## a bilayer of WSiGeN4 (N-Ge-N-W-N-Si-N from the bottom) on WSi2N4 in AbBcBbA CbBaBbC stacking, sites lettered from the bottom, anions in capitals, strained to a common lattice
rev-vdW-DF2 results
remark: not checked against measurements
valence band edge referenced to the upper vacuum level: -4.741 eV
conduction-band minimum (CBM) measured from the upper-surface vacuum level: -3.408 eV

## platinum (Fm-3m), step running along the [011] direction on the (100) facet, unreconstructed, one layer high, from the vicinal (3 -1 1) surface with terraces 4.2 Å wide
r²SCAN+rVV10 on rescaled PBEsol geometries results
remark: rough, as it depends on the slab's thickness; such dipoles came out smaller than the few measured ones
step dipole per period along the edge (positive values lower the work function): 0.051 D

## a-InGaZnO4 at a low density of 5.53 g/cm³, O atom (bonded to 1 In, 1 Ga and 1 Zn; to 2 In, 1 Ga and 1 Zn without the defect; 3.38 Å from the defect) at an O vacancy with one H 3.2 Å away (charge -1; as H on metal; the missing O was bonded to 3 In and 1 Ga; the metals nearest to the vacant site are Zn at 1.4 Å, In at 1.8 Å, In at 2.3 Å, Ga at 3.0 Å and Ga at 3.5 Å)
HSE06 on r²SCAN geometries results
remark: such values missed their lab check; a learned potential made the glass; metals trap two of the electrons, and in HSE06 such forms are almost never as stable as charge +1; includes a lasting rearrangement of the glass; the sign means little, as η is near 1
C_Q (e²qQ/h) of ¹⁷O: 3.60 MHz

## amorphous InGaO_x (In/Ga = 1/5), Ga atom (bonded to 4 O; 3.57 Å from the defect) at an O vacancy holding one H (charge +1; as H on metal; the missing O was bonded to 3 Ga; nearest metals Ga at 1.8 Å, Ga at 1.9 Å, Ga at 2.2 Å, Ga at 3.6 Å and Ga at 3.8 Å)
r2SCAN results
remark: not checked against measurements; a learned potential made the glass; without the cell's charged background, about 0.2 eV higher per unit of positive charge; with the core hole its sign may differ
initial-state contribution to the Ga 1s binding energy shift from the average over Ga atoms in the defect-free film: 0.28 eV
initial-state Ga 1s core-level binding energy shift relative to the same atom in the defect-free structure: -0.03 eV

## CH3CH(CH3)OH adsorbed on CH2CHCHCH2-precovered Ru(0001) with 2.0 CH2CHCHCH2 per nm², 1.02 nm² cell
rev-vdW-DF2 results
nearest surface Ru distance from adsorbate O: 2.37 Å
r_max(C–C), adsorbate-internal bonds: 1.52 Å
adsorbate C–O bond length: 1.46 Å

## H-terminated Si(111) (one H per surface Si atom), etch step (*Si)GeBr3 + Br2(g) → *SiBr + GeBr4(g) (Br2 breaking the last Ge-Si back bond), 1.15 nm² cell
r²SCAN+rVV10 results
interatomic distance between the newly bonded Si and Br atoms in the product: 2.26 Å

## aqueous Si-Si bond oxidation by H2O2 with added HCl in the SiH(SiH3)(OH)-SiH3 cluster used to model silicon, 3 further explicit waters, etchant at 1 mol/L, its parts already together, multistep oxidation
ωB97M-V/C-PCM//B3LYP-D4 results
remark: this method missed its lab check; the change with temperature is unreliable
log10(k_Eyring/s⁻¹) per bond at 80 °C with 1 mol/L pre-associated etchant: -2.7

## gaseous SeOBr, name: bromooxoselenium
binary-encounter-Bethe (BEB) theory on Hartree-Fock orbitals with an ωB97M-V threshold results
remark: this method missed its lab check
peak total electron-impact ionisation cross-section: 8.47 Å²